DFT results

Ba2CaAl2P4 [C2/m], at 600 K by r2SCAN+rVV10 → percentage ratio of third-order to harmonic forces under classical thermal sampling 26, percentage share of four-phonon interactions in the scattering of heat-conducting phonons 12, percentage contribution of tunneling to thermal conductivity 9
CaSc2Te4 [P2/m], at 300 kelvin by r2SCAN+rVV10 → a-axis lattice thermal conductivity of a single 100 nm grain 3.4 W m⁻¹ K⁻¹, lattice contribution to the thermal conductivity along b within one grain of size 100 nm 4.2 W m⁻¹ K⁻¹, c-axis lattice thermal conductivity of a single 100 nm grain 2.2 W m⁻¹ K⁻¹
Al2GeSe [I-42d], holes by r2SCAN + spin-orbit coupling → Seebeck coefficient S at T = 600 K and doping concentration 1e+18 cm⁻³ 715 μV/K, Seebeck coefficient S at T = 600 K and doping concentration 1e+19 cm⁻³ 517 μV/K, Seebeck coefficient S at T = 600 K and doping concentration 1e+20 cm⁻³ 321 μV/K, Seebeck coefficient S at T = 600 K and doping concentration 1e+21 cm⁻³ 139 μV/K
MnFe(PO4)2 [Pmn21], at 600 K by r2SCAN+U → heat-carrier mean free path (median) 11 nm, median group speed of heat-conducting phonon modes 3.5 km/s, median heat-carrier lifetime 3.1 ps